Simulation summary

When Mg4La2AuAg (Pm) is calculated with DFT (PBEsol), the density of states N(E) averaged over approximately E_F ± 0.4 eV is 0.645 states/eV per atom and the energy relative to the Amm2 ordering with 67% unlike pairs is -0.952 meV/atom.